2H-aluminium nitride, Li-Ca pair ($\mathrm{Li_{Al}}$–$\mathrm{Ca_{Al}}$), charge -2, spin 1/2, about Cs symmetry, nucleus: Al with 4 N at 1.88 to 1.91 Å, 3.21 Å from the atom with the most spin | HSE06 (remark: the isotropic part lacks core polarization) | ²⁷Al principal hyperfine constant A$_{ii}$ (smallest in magnitude) 0.36 MHz | intermediate-magnitude principal value of the ²⁷Al hyperfine tensor 0.42 MHz | ²⁷Al principal hyperfine constant A$_{ii}$ (largest in magnitude) 2.28 MHz